Simulation summary

We ran TASK on a Ga vacancy with added H near the interface of amorphous Al2O3 on amorphous InGaZnO4 (d_int = 2.2 Å (in a-InGaZnO4, from interface #1)) (remark: one site in one model; shallow levels aren't counted; the passivant doesn't stay bonded at the defect; includes a wider rearrangement of the stack; its depth differs with its charge) and found that its stable charge state at the a-InGaZnO4 VBM is 2 e and its q(E_F = E_CBM), a-InGaZnO4 is -2 e.
We ran HISS on oxygen interstitial close to the amorphous SiO2/amorphous InGaZnO4 interface (3.2 Å into the amorphous InGaZnO4 from interface 2, bonded to 2 In + 1 O at charge +1, bonded to 3 In + 1 Zn at charge -2) (remark: one site in one model; shallow levels aren't counted; includes a wider rearrangement of the stack) and found that its stable charge state at the a-InGaZnO4 VBM is 1 e and its q(E_F = E_CBM), a-InGaZnO4 is -2 e.